Simulation summary

At the r2SCAN+rVV10 level, S-covered Rh(100) at a coverage of 13.9 S atoms/nm², starting from the clean surface (1.15 nm² cell) (remark: a rebuilt layer, which a real surface needn't reach; from a provisional projection; its electronic state is in doubt; r2SCAN+rVV10's magnetism here may be an artefact) shows an average back-bond ICOHP to Rh before surface modification (bonds that stay intact, surface Rh that receives 2 added S) of -1.18 eV and a mean ICOHP of remaining rhodium–rhodium back bonds after the modification at surface Rh attached to 2 added S of -1.10 eV.